Calculated properties

Formula & Space group & Functional & Temperature derivative of thermal pressure in the a direction at 300 K [MPa/K] & Thermal pressure coefficient along the b axis at 300 K [MPa/K] & Thermal pressure coefficient along the c axis at 300 K [MPa/K] \\
\hline
Cr$_{2}$N & P-31m & DFT (r2SCAN) & 4.6 & 4.6 & 4.4 \\